First-principles data

Within r2SCAN, Bi3O4F in C2 is found to have an electrons per atom (filled shells, Bi 6s) of 1.7, a band centre from the valence band top (filled shells, Bi 6s) of -8.21 eV, an electrons per atom (filled shells, Bi 6p) of 1.4, a band centre from the valence band top (filled shells, Bi 6p) of -3.53 eV, an electrons per atom (filled shells, O 2p) of 5.0 and a band centre from the valence band top (filled shells, O 2p) of -2.53 eV.

AuTl5Br8 in I-4 was studied in r²SCAN+rVV10, where its band centre from the valence band top (filled shells, Br 4p) equals -2.14 eV.

Within r2SCAN, Ni3CoSe2S2 in Cmm2 is found to have a volume of 18 Å³/atom.

SrPd5P2 in Immm was studied in r2SCAN, where its mean Bader basin volume (Sr) equals 17.6 Å³, its mean Bader basin volume (Pd) equals 17.7 Å³ and its mean Bader basin volume (P) equals 15.2 Å³.

Pd5CuSb in P4/mmm was studied in r2SCAN, where its states at the Fermi level equals 0.52 per eV per atom.

Within r2SCAN, ZnFeV in I4mm is found to have a mean Bader charge (V) of 0.82 e, a mean Bader charge (Fe) of -0.40 e and a mean Bader charge (Zn) of -0.42 e.

Within r²SCAN+U, GaUCl5 in C2/c is found to have a sizes of spin moments (with spin-orbit coupling, U) of 1.74 μB and a net spin moment (with spin-orbit coupling) of 1.88 μB per formula unit.

Within r2SCAN, Fe5Si2B in I4/mcm is found to have an energy of formation of -0.2 eV/atom.

Within r2SCAN, NbTiInO6 in P-31c is found to have a field gradient Vzz (O) of 4.65 ×10²¹ V/m², a field gradient's asymmetry (O) of 0.31, a quadrupole coupling size (O) of 2.88 MHz and a highest NQR line (O) of 0.847 MHz.

AuPtSrSb2 in P21/m was studied in r2SCAN, where its reflectance (450 nm) equals 43 %, its reflectance (550 nm) equals 43 %, its reflectance (633 nm) equals 46 % and its reflectance (650 nm) equals 47 %.

Within r²SCAN+rVV10, C8H18Br4Si2 in P-1 is found to have an elastic constant (C45) of -0.1 GPa, an elastic constant (C46) of -0.1 GPa and an elastic constant (C56) of -0.3 GPa.

SnAlCu6 in P-6m2 was studied in r2SCAN, where its absorption of a small sphere in water (400 to 700 nm) equals 23 μm²/μm³ and its absorption of a small sphere in water (700 to 1350 nm) equals 2.0 μm²/μm³.

Within HSE06, PuTlLi2Cl8 in Cmmm is found to have a computed band gap of 1.8 eV.

Y2PdZn in P4/mmm was studied in r2SCAN, where its mean Bader charge (Y) equals 1.57 e, its mean Bader charge (Pd) equals -1.83 e and its mean Bader charge (Zn) equals -1.30 e.

TlNbOCl4 in C2 was studied in HSE06, where its computed least direct gap equals 2.97 eV, its computed band gap with spin-orbit coupling equals 2.59 eV and its computed least direct gap with spin-orbit coupling equals 2.95 eV.

YPt2Ag in P4/mmm was studied in r2SCAN, where its unscreened plasma energy of free electrons equals 3.77 eV, its least unscreened plasma energy over polarisations equals 3.60 eV, its lowest plasmon equals 12.78 eV, its plasmonic quality −ε1/ε2 at 633 nm equals 0.09, its sunlight absorbed by an opaque piece equals 42 % and its daylight through a 10 nm film equals 17 %.

Within r2SCAN, Ba2SrY2Cu2PtO10 in C2/m is found to have a volume of 14 Å³/atom.

AgAu6Ga in Amm2 was studied in r2SCAN, where its elastic constant (C11) equals 170 GPa, its elastic constant (C12) equals 118 GPa, its elastic constant (C13) equals 113 GPa, its elastic constant (C22) equals 158 GPa, its elastic constant (C23) equals 133 GPa and its elastic constant (C33) equals 173 GPa.

Bi3Au8La in R3m was studied in r2SCAN, where its absorption of a small sphere in water (400 to 700 nm) equals 12 μm²/μm³ and its absorption of a small sphere in water (700 to 1350 nm) equals 3.2 μm²/μm³.

Within r2SCAN, IrRuAcGe2 in I-4m2 is found to have a volume of 20 Å³/atom.

Within r²SCAN+rVV10 shifted to the HSE06 gap, Ba3Rb2Br8 in C2/m is found to have a refractive index at long wavelengths of 1.62, an electronic permittivity of 2.63, a refractive index at 589 nm of 1.65, a birefringence at long wavelengths of 0.016, a birefringence at 589 nm of 0.017 and a Abbe number of 35.

Within r²SCAN+U, VSc2CaO6 in P1 is found to have an elastic constant (C11) of 300 GPa, an elastic constant (C12) of 145 GPa, an elastic constant (C13) of 106 GPa, an elastic constant (C22) of 273 GPa, an elastic constant (C23) of 103 GPa and an elastic constant (C33) of 244 GPa.

Mn2BaO4 in P21/m was studied in r²SCAN+U, where its bulk over shear modulus equals 2.42, its longitudinal sound speed equals 5.39 km/s, its transverse sound speed equals 2.78 km/s, its mean sound speed equals 3.11 km/s, its Debye temperature equals 385 K and its minimum lattice thermal conductivity equals 1.1 W/(m K).

RhFeLaP2 in I-4m2 was studied in r2SCAN, where its log moment slope with log volume equals 0.85 and its hydrostatic bulk modulus equals 96.2 GPa.